DFT results

one-shot HSE06 on r²SCAN+rVV10 orbitals and geometries gives an unsupported 6-cation-layer Hf0.5Zr0.5O2 (110) slab cleaved from the tetragonal P42/nmc phase (indexed on a 3.6 × 3.6 × 5.2 Å cell, Hf and Zr in alternate planes, with 1 × (3 O replaced by 2 N) on each face per 26 Å² cell) (remark: not checked against measurements; it may have no barrier to the lower form; only metastable) an E_surf (mean of both faces, relative to the crystal and free NH3 and H2O at 0 K) of 4.6 J/m^2 and an energy measured from bulk monoclinic (P21/c) and reservoirs of free NH3 and H2O at 0 K of 1392.9 meV per cation.